Calculated properties

ordered Mg0.5Zn0.125Cd0.375Te [R3m]
functional: PET-OMat-S (machine-learned potential)
VRH shear modulus G: 12.80 GPa
Hill-averaged Young's modulus: 34.21 GPa
elastic constant C11: 55.55 GPa
elastic constant C12: 26.33 GPa
elastic constant C13: 22.65 GPa
elastic constant C33: 58.53 GPa

ordered YSc1.5Al0.5N3 [Pmmm]
functional: DFT-PBE
VRH shear modulus G: 70.53 GPa
Hill-averaged Young's modulus: 187.3 GPa
ω_max(Γ) of the simulation cell: 658.0 cm-1

Ti2Co4AgAl [Cmmm]
functional: PET-OMat-S (machine-learned potential)
VRH shear modulus G: 67.12 GPa
Hill-averaged Young's modulus: 176.4 GPa

Hf2TiC3 [P2/m]
functional: SevenNet-l3i5 (machine-learned potential)
VRH shear modulus G: 177.9 GPa
Hill-averaged Young's modulus: 426.4 GPa

Ga7AlSbP2As5 [Pm]
functional: PET-MAD-S 1.6 (machine-learned potential)
VRH shear modulus G: 40.67 GPa
Hill-averaged Young's modulus: 101.0 GPa
ω_max(Γ) of the simulation cell: 400.6 cm-1
Ga7AlP3As5–Ga7AlSb3As5 mixing energy (Pm endmembers as reference): 9.999 meV atom⁻¹

TaVP2 [Imm2]
functional: PET-OMat-S (machine-learned potential)
VRH shear modulus G: 106.6 GPa
Hill-averaged Young's modulus: 266.4 GPa
VRH Poisson's ratio: 0.250
longitudinal sound speed in the polycrystalline material: 6.204 km s⁻¹
polycrystalline transverse sound velocity: 3.583 km s⁻¹
θ_D^el: 483.6 K

W2MoS5Se [Cm]
functional: PET-OMat-S+D3(BJ) (machine-learned potential)
VRH shear modulus G: 36.99 GPa
Hill-averaged Young's modulus: 90.94 GPa
VRH Poisson's ratio: 0.229

TeMoO6 [P4/mmm]
functional: PET-MAD-S 1.6 (machine-learned potential)
VRH shear modulus G: 129.0 GPa
Hill-averaged Young's modulus: 321.4 GPa
ω_max(Γ) of the simulation cell: 1003 cm-1
VRH Poisson's ratio: 0.246
longitudinal sound speed in the polycrystalline material: 8.849 km s⁻¹
polycrystalline transverse sound velocity: 5.138 km s⁻¹

InGaS3 [R3c]
functional: PET-OMat-S (machine-learned potential)
VRH shear modulus G: 17.75 GPa
Hill-averaged Young's modulus: 48.93 GPa
elastic constant C11: 117.7 GPa
elastic constant C12: 65.56 GPa
elastic constant C13: 35.64 GPa
elastic constant C33: 103.2 GPa

Ga3AsSbP [Cm]
functional: MACE-MPA-0+D3(BJ) (machine-learned potential)
VRH shear modulus G: 35.09 GPa
Hill-averaged Young's modulus: 90.28 GPa
ω_max(Γ) of the simulation cell: 354.6 cm-1
Ga3AsSb2–Ga3AsP2 mixing energy (Cmc21 endmembers as reference): 12.38 meV atom⁻¹

SnSi2Ge3 [P3m1]
functional: MACE-MPA-0 (machine-learned potential)
VRH shear modulus G: 29.99 GPa
Hill-averaged Young's modulus: 78.04 GPa
elastic constant C11: 107.3 GPa
elastic constant C12: 44.18 GPa
elastic constant C13: 42.29 GPa
elastic constant C33: 117.4 GPa

Al3As2P [Cmc21]
functional: GFN1-xTB (tight binding)
VRH shear modulus G: 31.71 GPa
Hill-averaged Young's modulus: 82.33 GPa
ω_max(Γ) of the simulation cell: 404.5 cm-1
AlP–AlAs mixing energy (P63mc endmembers as reference): -25.40 meV atom⁻¹

InAlAsSb [Pmm2]
functional: DFT-PBE
VRH shear modulus G: 25.75 GPa
Hill-averaged Young's modulus: 65.21 GPa

CrAu3 [Pm-3m]
functional: SevenNet-0 (machine-learned potential)
VRH shear modulus G: 3.81 GPa
Hill-averaged Young's modulus: 11.30 GPa
elastic constant C11: 141.1 GPa
elastic constant C12: 109.9 GPa
elastic constant C44: 0.62 GPa
VRH Poisson's ratio: 0.484

In3PSb2 [Imm2]
functional: PET-OMat-S (machine-learned potential)
VRH shear modulus G: 22.15 GPa
Hill-averaged Young's modulus: 56.79 GPa
VRH Poisson's ratio: 0.282
empirically estimated Vickers hardness: 3.344 GPa
longitudinal sound speed in the polycrystalline material: 3.740 km s⁻¹
polycrystalline transverse sound velocity: 2.061 km s⁻¹

ZrSiN2O [Cc]
functional: DFT-PBEsol
VRH shear modulus G: 47.51 GPa
Hill-averaged Young's modulus: 127.1 GPa
ω_max(Γ) of the simulation cell: 1006 cm-1
VRH Poisson's ratio: 0.338
longitudinal sound speed in the polycrystalline material: 7.407 km s⁻¹
polycrystalline transverse sound velocity: 3.666 km s⁻¹